transition-state theory on r2SCAN-D4//PBE0-D3(BJ) run on gas-phase reaction Rh(allyl)(chd) + NH3 → Rh(NH2)(chd) + propene, chd: 1,3-cyclohexadiene (remark: not checked against measurements; the saddle lies below the separated products; the barrier from the reactants' complex may be much higher) finished: log10 of the rate per molecule in s⁻¹ under 100 Pa of the co-reactant (200 °C) = -4.0, log10 of the rate per molecule in s⁻¹ under 100 Pa of the co-reactant (300 °C) = -2.8, log10 of the rate per molecule in s⁻¹ under 100 Pa of the co-reactant (400 °C) = -2.0
r2SCAN on HSE06 geometries run on alpha-quartz SiO2 (P3221), Nb on Si's site, charge 0, spin 1/2, about C2 symmetry finished: net spin on all the Nb atoms = 0.75 electrons, net spin on all the O atoms = 0.24 electrons, net spin on all the Si atoms = 0.01 electrons
one-shot HSE06 on r2SCAN+rVV10 orbitals and geometries run on a free-standing (10-10) film of 3 cation layers cut from wurtzite (P63mc) AlN, bare (remark: not checked against measurements; it may have no barrier to the lower form; only metastable) finished: surface energy (mean of both faces) = 2.34 J/m2, energy relative to the bulk wurtzite (P63mc) phase = 750.1 meV per cation
B2GP-PLYP-D3(BJ)//ωB97X-D3(BJ) run on gas-phase dissociative ionization e⁻ + Hf(MeCp)Me → Hf(MeCp) + CH3⁺ + 2 e⁻ (remark: not checked against measurements; spin-contaminated) finished: thermochemical threshold energy at 0 K = 12.86 eV
PBEsol + Landauer transport run on F-decorated Σ19 (116)/[11̄0] STGB in BCC Mo, interstitial solute, 3.27×10¹⁴ atoms/cm² (remark: the same calculation in r2SCAN missed its lab check on pure metals' clean boundaries; the solute changed the boundary's structure; may not be converged) finished: specific resistance added to the clean boundary's = 0.095 fΩ m², specific resistance = 0.915 fΩ m², mean electron reflection probability = 53.8 %, Landauer conductance per area = 0.5883 ×10¹⁵ S/m²
ωB97X-D3(BJ) run on gaseous BMe2(OEt)⁺, doublet, cation of: ethoxydimethylborane finished: highest Hirshfeld spin population on one methyl ligand = 0.46, Hirshfeld spin population on the ethoxo ligand = 0.19
PBE0-D3(BJ)//ωB97X-D3(BJ) run on the gas-phase dissociative ionization e⁻ + AlH2(tBu) → AlH2⁺ + tBu + 2 e⁻ (remark: not checked against measurements) finished: thermochemical threshold energy at 0 K = 9.90 eV
HSE06 on r2SCAN geometries run on amorphous In-Ga-Zn oxide (In:Ga:Zn = 3:1:1), In atom (bonded to 5 O; to 6 O without the defect; 2.64 Å from the defect) at an O vacancy (charge +2; the missing O was bonded to 3 In; nearest metals In at 2.6 Å, In at 2.6 Å, In at 2.7 Å, In at 3.1 Å and In at 3.5 Å) (remark: such values missed their lab check, which had only other elements; a learned potential made the glass) finished: quadrupole coupling C_Q of ¹¹⁵In = -258 MHz
optB88-vdW//rev-vdW-DF2 run on SiFN(CH₃)₂* → N(CH₃)₂* + SiF* on Si-terminated Mo₃Si(110) (remark: not checked against measurements) finished: reaction energy (each species adsorbed separately) = 0.43 eV
transition-state theory on rev-vdW-DF2//r2SCAN+rVV10 (no better than guessing on published processes) run on pristine TiN(100) compared to amorphous Si₃N₄ bearing NH₂ (4.3 nm⁻²) and NH (4.3 nm⁻²), initial uptake of (2,4-dimethylpentadienyl)(ethylcyclopentadienyl)ruthenium after the inhibitor ethanol (100 Pa; a full layer wherever it stays), precursor gas at 10 Pa (remark: this method missed its lab check on sticking probabilities; first steps on ideal surfaces, not a film's selectivity; one patch of a glass that a learned potential made; the slab has a lower form; this approach missed its lab check on selectivity; uptake on Si3N4 is rough; uptake on TiN(100) is rough) finished: log10 of the uptake rate on TiN(100) over that on Si3N4 (250 °C) = -50.9, log10 of the uptake rate on TiN(100) over that on Si3N4 (350 °C) = -43.7
HSE06 hybrid DFT run on Pd on Mo's site in free-standing monolayer 2H-MoSe2 (remark: the defect holds the carrier little better than the perfect sheet does; such values missed their lab check) finished: transition level above valence band (-1/-2) = 2.14 eV, transition level below conduction band (-1/-2) = -0.16 eV, transition level relative to the vacuum level (-1/-2) = -3.58 eV
ωB97M-V//ωB97X-D3(BJ) run on gaseous In(AsH3), name: (arsine)indium finished: In 5p share of the extra electron's orbital in the relaxed anion = 88 %, H 1s share of the extra electron's orbital in the relaxed anion = 6 %, root-mean-square radius of the extra electron's orbital in the relaxed anion = 2.7 Å
r2SCAN+rVV10 run on one Cu atom on free-standing monolayer 1H-WSe2 with one Se vacancy in the upper face (remark: this method missed its lab check; the path crosses beside the opening) finished: energy relative to the free atom (at the transition state for passing through) = 0.33 eV, energy relative to bulk Cu (at the transition state for passing through) = 4.47 eV, energy relative to an adatom on the pristine sheet (at the transition state for passing through) = 1.65 eV
LAK on r2SCAN geometries run on amorphous indium-zinc oxide (2:1 In:Zn), O atom (bonded to 2 In and 2 Zn; 3.05 Å from the defect) at an O vacancy holding one H (charge +1; as H on metal; the missing O was bonded to 2 In and 2 Zn; nearest metals In at 2.1 Å, Zn at 2.2 Å, Zn at 2.6 Å, In at 2.6 Å and Zn at 3.3 Å) (remark: such values missed their lab check; a learned potential made the glass) finished: quadrupole coupling C_Q of ¹⁷O = 2.48 MHz
ωB97M-V/SMD//B3LYP-D4 run on the aqueous cleavage of the Si-N bond of Si(NHSiH3)(NH2)2-NH2 (a cluster model of silicon nitride) by OH⁻, 3 further explicit waters, etchant at 1 mol/L, associative path (remark: this method missed its lab check) finished: electronic energy of the reactant complex relative to the separated reactants = -40.0 kJ/mol, electronic energy of the first transition state relative to the separated reactants (Si-O forms) = -6.9 kJ/mol, electronic energy of the first intermediate relative to the separated reactants (adduct) = -45.2 kJ/mol, electronic energy of the second transition state relative to the separated reactants (H transfer) = -33.1 kJ/mol, electronic energy of the second intermediate relative to the separated reactants (adduct) = -60.4 kJ/mol, electronic energy of the third transition state relative to the separated reactants (Si-N breaks) = -55.5 kJ/mol
r2SCAN+rVV10 run on polar orthorhombic (Pca21) Hf0.5Zr0.5O2, (111) film at -2% biaxial strain, one quasi-random Hf16Zr16O64 cell, uniform polarization reversal through the tetragonal structure finished: mean travel of the anions relative to the cations = 0.603 Å, effective charge of an anion over its travel = -1.97 e
ωB97M-V/SMD//B3LYP-D4 run on cleavage of the Hf–O bond by the oxygen atom of NH₂OH in a Hf(OH)₃-OHf(OH)₃ cluster representing HfO₂ in water, pathway other than the lowest located, new ligand first coordinates at the metal center, 3 additional waters treated explicitly, 1 molar etchant (remark: this method missed its lab check; the metal has fewer neighbors than in many solids, so may react far more easily than its film; the metal may hold too few waters; ωB97M-V's barriers on metals are below measured ones; forms with a further bridge, which can be much lower, were left out) finished: Gibbs energy barrier at 25 °C (largest rise from the reactants or any minimum reached first) = 77.7 kJ/mol
r2SCAN on r2SCAN+rVV10 geometries run on aluminum impurity occupying the titanium site at a head-to-tail 90° domain wall parallel to (101) in the tetragonal phase of PbTiO₃, -1 charge state, defect on the (0.5, 0.5, 0.5) site of the nonpolar parent phase's unit cell, one defect for every 89 Å² of wall (remark: not checked against measurements; the periodic cell distorts the wall's potential step; uncorrected for its images' field, which can attract the wall; a lower bound) finished: highest overall climb for the wall to pass the defect (easier direction) = 0.153 eV, highest overall climb for the wall to pass the defect (harder direction) = 0.154 eV
ωB97X-D3(BJ) run on gaseous HfF4⁻, doublet, anion of: hafnium tetrafluoride finished: zero-point energy = 0.171 eV, highest harmonic wavenumber = 568 cm-1
PBEsol on r2SCAN+rVV10 geometries run on Mg_Al–Hf_Al complex at a (101̄0)-oriented 180° domain wall in wurtzite-phase AlN, m-plane IDB*, defect in the 0 charge state at (0.333, 0.667, 0) + (-0.667, -0.333, 0), nonpolar parent setting, areal density 1/(93 Å²) (remark: not checked against measurements) finished: binding energy to the wall (positive if they attract) = 0.081 eV, size of its energy difference between the two domains = 0.000 eV
binary-encounter-Bethe (BEB) theory on Hartree-Fock orbitals with an ωB97M-V threshold run on gaseous Hf(SH)4, name: tetrakis(sulfanyl)hafnium (remark: not checked against measurements; Hartree-Fock's electronic state may differ from DFT's) finished: electron-impact ionization rate coefficient (Maxwellian electrons, kT = 2 eV) = 6.2e-16 m³/s, electron-impact ionization rate coefficient (Maxwellian electrons, kT = 3 eV) = 5.1e-15 m³/s, electron-impact ionization rate coefficient (Maxwellian electrons, kT = 5 eV) = 3.2e-14 m³/s, electron-impact ionization rate coefficient (Maxwellian electrons, kT = 10 eV) = 1.5e-13 m³/s
r2SCAN-D4//ωB97X-D3(BJ) run on gas-phase ion-pair formation e⁻ + Ru(dmae)2 → Ru(dmae)⁺ + dmae⁻ + e⁻, dmae: 2-dimethylaminoethoxo (remark: not checked against measurements; a ground state's spin is unsure) finished: thermochemical threshold energy at 0 K = 9.00 eV
optB88-vdW//rev-vdW-DF2 run on CCHCHC adsorbed on tetragonal MoSi₂(110) with mixed Mo/Si termination (remark: the same calculation in rev-vdW-DF2 missed its lab check) finished: formation energy (against CH4(g) and H2(g)) = 4.13 eV
r2SCAN+rVV10 run on slab model of the antipolar orthorhombic Pbca HfO₂ (100) surface (free-standing, 6 cation layers), indices defined for lattice constants 10.0, 5.2, 5.0 Å, nothing adsorbed (remark: the same calculation in HSE06 missed its lab check; the k-mesh can miss a band edge) finished: ionisation energy (from the bulk band edge, mean of both faces) = 7.98 eV